compound; space group; case; theory; result
Hf-Cu compound HfCu2; P6/mmm, hexagonal; -; optB86b-vdW; "near-Fermi-level density of states (DOS, window half-width ≈ 0.2 eV) 0.485 states/eV per atom; mean magnitude of the group velocity on the Fermi surface 4.494 10⁵ m/s"
alpha-Bi; -; +0.8% (11-20) biaxial strain; HSE12; near-Fermi-level density of states (DOS, window half-width ≈ 0.2 eV) 0.038 states/eV per atom
Fe-Al compound Fe2Al; I4/mcm, tetragonal; -; WC; "near-Fermi-level density of states (DOS, window half-width ≈ 0.2 eV) 0.749 states/eV per atom; spin polarisation in the vicinity of the Fermi level -39.30 %; max. atomic spin moment m_s 2.234 μ_B"
Pt3Se4Te2; P-3m1, trigonal; -; PBEsol+SOC; near-Fermi-level density of states (DOS, window half-width ≈ 0.2 eV) 0.323 states/eV per atom
Ca2O2Cl3; C2/m, monoclinic; -1% uniaxial deformation along [100]; DFT-PBEsol; "near-Fermi-level density of states (DOS, window half-width ≈ 0.2 eV) 0.615 states/eV per atom; strain energy 0.164 meV atom⁻¹; axial stress under uniaxial loading (tensile positive) -0.195 GPa"
AuB (gold boride); I4/mmm, tetragonal; at the lattice parameters of PtB; DFT (r2SCAN); "near-Fermi-level density of states (DOS, window half-width ≈ 0.2 eV) 0.399 states/eV per atom; mean magnitude of the group velocity on the Fermi surface 7.334 10⁵ m/s; isotropically averaged Drude plasma energy 6.814 eV; Drude ħω_p (ab-plane component) 7.671 eV; intraband plasma frequency ω_p (E ∥ c) 4.650 eV; directionally averaged resistivity–mean free path product 8.592 10⁻¹⁶ Ω m²"
rock-salt ScSe; Fm-3m; -; hybrid DFT (HSE06); "near-Fermi-level density of states (DOS, window half-width ≈ 0.2 eV) 0.481 states/eV per atom; mean magnitude of the group velocity on the Fermi surface 8.369 10⁵ m/s"
TiS (titanium sulfide); P-62m, hexagonal; -; DFT (LDA); near-Fermi-level density of states (DOS, window half-width ≈ 0.2 eV) 0.570 states/eV per atom
Zr2As (zirconium arsenide); I4/mmm, tetragonal; at the lattice parameters of Ti2As; DFT-PBEsol; near-Fermi-level density of states (DOS, window half-width ≈ 0.2 eV) 0.468 states/eV per atom
RuPtGa2; Fm-3m; -; DFT-PBEsol; "near-Fermi-level density of states (DOS, window half-width ≈ 0.2 eV) 0.409 states/eV per atom; isotropically averaged Drude plasma energy 5.187 eV; directionally averaged resistivity–mean free path product 14.43 10⁻¹⁶ Ω m²"
WC-type MoN; -; -; r2SCAN+SOC; near-Fermi-level density of states (DOS, window half-width ≈ 0.2 eV) 0.538 states/eV per atom
W-Ir-Co compound W2IrCo; I4/mmm, tetragonal; -; DFT (r2SCAN); "near-Fermi-level density of states (DOS, window half-width ≈ 0.2 eV) 0.453 states/eV per atom; mean magnitude of the group velocity on the Fermi surface 6.785 10⁵ m/s"